{"formula": "amorphous In-Ga-O with In:Ga = 1:5", "case": "H atom (neighbours Ga at 1.52 Å (which has 3 O); nearest O at 2.63 and 2.72 Å) at an O vacancy holding one H (charge -1; as H on metal; the missing O was bonded to 1 In and 2 Ga; nearest metals Ga at 1.8 Å, In at 2.1 Å, Ga at 2.1 Å, Ga at 3.4 Å and Ga at 3.6 Å)", "xc": "HSE06 on r2SCAN geometries", "remark": "such values missed their lab check, which had only other elements; a learned potential made the glass; metals trap two of the electrons, and in HSE06 such forms are almost never as stable as charge +1", "quadrupole coupling C_Q of ²H [MHz]": 0.089, "field-gradient asymmetry η": 0.05}
{"formula": "ring adsorbate cyclo[CH2CHCHCH2CHCHCHCH] on θ-CuAl2(101) (Al/Cu-terminated)", "xc": "detailed balance with unit sticking on rev-vdW-DF2", "remark": "this method missed its lab check on binding energies; the surface itself rearranges", "log10 of the desorption rate constant in s⁻¹ (200 °C)": 7.2, "log10 of the desorption rate constant in s⁻¹ (300 °C)": 9.2, "log10 of the desorption rate constant in s⁻¹ (400 °C)": 10.6}